DFT results

r2SCAN meta-GGA predicts that the (10-11) surface of ZrBeSi [P63/mmc] has a surface energy γ of 2.3 J/m².

r2SCAN+rVV10 gives B8 magnesium telluride (101̄1) a surface energy γ of 0.6 J/m².

r2SCAN meta-GGA predicts that the (211) surface of Zn4Ga3B3O13 [P-43n] has a surface energy γ of 1.3 J/m².

r2SCAN meta-GGA gives ZnBeS₂ (112) [P4̄m2] a surface energy γ of 0.6 J/m².

r2SCAN meta-GGA gives Sc₂Al₄WO₁₂ (0001) [R3̄] a surface energy γ of 1.5 J/m².

GGA-PBEsol gives the (011) surface of Pd5Au2O8 [P21/c] a surface energy γ of 1.0 J/m².

r2SCAN meta-GGA gives Ba₂ZnAs₂ (100) [Ibam] a surface energy γ of 0.4 J/m².

r2SCAN+rVV10 predicts that Ca₄(O₂)F₆ (113̄) [C2/m] has a surface energy γ of 0.7 J/m².

r2SCAN meta-GGA gives Hf₄O₅N₂ (110) [I4cm] a surface energy γ of 1.7 J/m².

r2SCAN+rVV10 gives the (021) surface of B4O5N3H7 [P21] a surface energy γ of 0.2 J/m².

r2SCAN meta-GGA gives strontium indate (331) [Fd3̄m] (remark: may be polar) a surface energy γ of 1.2 J/m².

r2SCAN+U predicts that NiSn(BO₃)₂ (112̄6) [R3̄] has a surface energy γ of 1.3 J/m².

r2SCAN+rVV10 predicts that the (031) surface of Cs2BaIr [Cmcm] has a surface energy γ of 0.2 J/m².

r2SCAN meta-GGA predicts that the (110) surface of ZnAu2SiTe4 [I-4] has a surface energy γ of 0.3 J/m².

GGA-PBEsol predicts that the (0001) surface of Tm3O4F [R-3m] has a surface energy γ of 0.3 J/m².

r2SCAN meta-GGA predicts that the (211) surface of ZnPt3O4 [P-43n] has a surface energy γ of 1.0 J/m².

r2SCAN meta-GGA predicts that NaSbSe₂ (010) [C2/c] has a surface energy γ of 0.2 J/m².

r2SCAN+rVV10 predicts that Li₂In₄AlAs₃Se₄ (170) [Cmc2₁] has a surface energy γ of 0.6 J/m².

r2SCAN+rVV10 predicts that WSbI (101̄0) [P6₃mc] has a surface energy γ of 0.3 J/m².

r2SCAN+D4 predicts that Li₂Ag₄Te₃ (011̄1) [P3̄m1] has a surface energy γ of 0.3 J/m².

r2SCAN meta-GGA predicts that the (211) surface of OsBeGe [I4mm] (remark: may be polar) has a surface energy γ of 2.2 J/m².

r2SCAN+rVV10 predicts that AgGaGeSe₄ (110) [I4̄] (remark: perhaps lowered by a distortion) has a surface energy γ of 0.6 J/m².

r2SCAN+rVV10 predicts that Mg₂Ga₂Sb₂TeSe (111) [Pm] has a surface energy γ of 0.7 J/m².

r2SCAN meta-GGA predicts that the (210) surface of TaNiGe [Pnma] (no spin) has a surface energy γ of 2.0 J/m².